Computed values

compound, symmetry, system, method, remark, result
tetragonal GaZnCo2Ir2Ti2, P-4m2, "point defect Mg_Ti (site 2 of 2), sublattice concentration 1/8", DFT-r2SCAN, -, electronic DOS in a window of about ±0.4 eV centered on the Fermi energy 0.394 states/eV per atom; near-EF spin polarization 22.18 %; net spin magnetic moment per cell 3.468 Bohr magnetons; largest on-site spin moment 1.012 Bohr magnetons
monoclinic Sr-Y-Pd compound Sr3YPd4, Cm, -, DFT-r2SCAN, -, density 6.243 g cm⁻³; average nearest-neighbor distance 2.917 Å; unit-cell edge length a 8.201 Å; lattice parameter b 8.998 Å; cell parameter along the c axis 5.967 Å; β angle of the conventional unit cell 110.1 °
trigonal Ca-Mg-Pt-Al compound CaMgPt2Al2, P-3m1, "point defect In_Al, sublattice concentration 1/12", DFT-r2SCAN, -, unit-cell edge length a 4.401 Å; cell parameter along the c axis 6.773 Å; average distance from the dopant site to its 7 nearest neighbors 2.944 Å; lattice volume change on a per-atom basis 0.101 %
tetragonal W-Mo-Cu-Al compound W3MoCu2Al10, P4/mmm, "point defect Ge_Al (next to 6 Al, 2 Cu, 1 Mo and 3 W), sublattice concentration 1/20", DFT-r2SCAN, -, electronic DOS in a window of about ±0.4 eV centered on the Fermi energy 0.191 states/eV per atom
orthorhombic Ta-Nb-W compound TaNb3W5, Imm2, -, r2SCAN+D3(BJ)-ATM, -, V/N 16.6 Å3/atom
orthorhombic Mn-Fe compound MnFe4(010), Fmmm, 3.9 Å thick, AM05, doubtful, WF 4.60 eV
cubic Mg-Pt-Cu compound MgPtCu4, F-43m, "point defect Ag_Mg, sublattice concentration 1/4", DFT-r2SCAN, -, electronic DOS in a window of about ±0.4 eV centered on the Fermi energy 0.335 states/eV per atom
tetragonal Co-Pt-Al compound Co3PtAl4, P4/mmm, "point defect Ir_Co (site 3 of 3), sublattice concentration 1/12", HISS, -, electronic DOS in a window of about ±0.4 eV centered on the Fermi energy 0.206 states/eV per atom